{"compound": "1T-iridium ditelluride", "system": "scheme: MBD-FI, parts: layers", "method": "the tool for HSE06 with many-body dispersion", "E_exf (HSE06, no dispersion) [meV/Å²]": 24.2}